Simulation summary

- Pt overlayer on Ru(0001) at a temperature of 160 °C and a pressure of 100 Pa: VASP (RPBE) lowest exchange energy with the second layer 0.61 eV, barrier of O + H 0.96 eV, barrier of OH + H 0.60 eV, log10 of the cleaning time in seconds 0.05
- Pt₃Au on Rh/Pd(111): VASP (RPBE) lowest exchange energy with the second layer 0.20 eV, overpotential of oxygen reduction 0.587 V, overpotential of hydrogen evolution 0.09 V, dissolution potential 1.35 V
- Pd/Pt(111) at +1.5% strain, 140 °C, 100 Pa: RPBE lowest exchange energy with the second layer -0.03 eV, barrier of O + H 1.18 eV
- Pd3Au/Pt/Au(111) at −2% strain, 250 °C: RPBE lowest exchange energy with the second layer 0.04 eV, CO adsorption energy -1.71 eV
- Os₃Re on the Os(0001) substrate at a temperature of 400 °C and a pressure of 100 Pa: VASP (RPBE) lowest exchange energy with the second layer -0.43 eV, barrier of O + H 1.62 eV, barrier of OH + H 1.06 eV, log10 of the cleaning time in seconds 4.41
- Ir/Re/Ru(0001) surface (T = 80 °C, p = 100 Pa): RPBE lowest exchange energy with the second layer 0.34 eV, barrier of O + H 0.90 eV
- Cu₃Pt on the Ir(111) substrate at a temperature of 25 °C and a pressure of 1000 Pa: VASP (RPBE) lowest exchange energy with the second layer 0.64 eV, barrier of O + H 1.14 eV, log10 of the cleaning time in seconds 4.82
- Pt3Ge/Re/Ru(0001) at +2% strain, 250 °C: VASP (RPBE) lowest exchange energy with the second layer 1.51 eV, CO adsorption energy -0.857 eV, M-CO stretch of atop CO 433 cm⁻¹, C-O stretch of atop CO 2067 cm⁻¹